DFT (r2SCAN) gives PdPt2In4 (R-3m) an interband ε2 (0.5 eV) of 100, an interband ε2 (0.75 eV) of 59, an interband ε2 (1 eV) of 32, an interband ε2 (1.25 eV) of 18, an interband ε2 (1.5 eV) of 14 and an interband ε2 (2 eV) of 11. DFT (r2SCAN) predicts that hexagonal SnTi4MgC2 (P-6m2, hexagonal) has an interband ε2 (3 eV) of 14 and an interband ε2 (5 eV) of 10. r²SCAN+rVV10 predicts that rhombohedral PdNiBa2 (R3m, rhombohedral) has an interband ε2 (3 eV) of 7.4 and an interband ε2 (5 eV) of 4.3. DFT (r2SCAN) gives orthorhombic Zn5Pt6Zr (Cmmm, orthorhombic) an interband ε2 (3 eV) of 16 and an interband ε2 (5 eV) of 8.5. DFT (r2SCAN) predicts that orthorhombic ZnRhNiCa2 (Imm2, orthorhombic) has an interband ε2 (3 eV) of 12 and an interband ε2 (5 eV) of 3.7. DFT (r2SCAN) predicts that tetragonal BiPd6Hf (P4/mmm, tetragonal) has an interband ε2 (3 eV) of 18 and an interband ε2 (5 eV) of 7.8. DFT (r2SCAN) gives ScHfAu (C2/m) an interband ε2 (3 eV) of 12 and an interband ε2 (5 eV) of 6.6. DFT (r2SCAN) gives orthorhombic Al3Sr2Si (Pmm2, orthorhombic) an interband ε2 (0.5 eV) of 11, an interband ε2 (0.75 eV) of 8.8, an interband ε2 (1 eV) of 9.9, an interband ε2 (1.25 eV) of 7.9, an interband ε2 (1.5 eV) of 11 and an interband ε2 (2 eV) of 19. DFT (r2SCAN) gives cubic IrNiY2 (Fm-3m, cubic) an interband ε2 (3 eV) of 9.7 and an interband ε2 (5 eV) of 10. DFT (r2SCAN) predicts that rhombohedral Ni14Zr2Si3 (R-3m, rhombohedral) has an interband ε2 (3 eV) of 11 and an interband ε2 (5 eV) of 7.5. DFT (r2SCAN) gives monoclinic In2Ni2La (C2/m, monoclinic) an interband ε2 (0.5 eV) of 55, an interband ε2 (0.75 eV) of 36, an interband ε2 (1 eV) of 33, an interband ε2 (1.25 eV) of 26, an interband ε2 (1.5 eV) of 20 and an interband ε2 (2 eV) of 16. DFT (r2SCAN) predicts that orthorhombic Al2GaPtSc3Ge2 (Amm2, orthorhombic) has an interband ε2 (0.5 eV) of 25, an interband ε2 (0.75 eV) of 16, an interband ε2 (1 eV) of 17, an interband ε2 (1.25 eV) of 22, an interband ε2 (1.5 eV) of 20 and an interband ε2 (2 eV) of 21. DFT (r2SCAN) predicts that hexagonal Sc4NiC2Bi (P-6m2, hexagonal) has an interband ε2 (3 eV) of 15 and an interband ε2 (5 eV) of 6.6. DFT (r2SCAN) predicts that trigonal Zn3Cu2 (P-3m1, trigonal) has an interband ε2 (0.5 eV) of 58, an interband ε2 (0.75 eV) of 18, an interband ε2 (1 eV) of 6.3, an interband ε2 (1.25 eV) of 3.6, an interband ε2 (1.5 eV) of 18 and an interband ε2 (2 eV) of 8.4. DFT (r2SCAN) predicts that monoclinic Ga5Ni2Zr4 (P2/m, monoclinic) has an interband ε2 (3 eV) of 18 and an interband ε2 (5 eV) of 10. DFT (r2SCAN) gives orthorhombic Ga3Cu2Ca3 (Cmcm, orthorhombic) an interband ε2 (0.5 eV) of 89, an interband ε2 (0.75 eV) of 62, an interband ε2 (1 eV) of 33, an interband ε2 (1.25 eV) of 20, an interband ε2 (1.5 eV) of 18 and an interband ε2 (2 eV) of 17.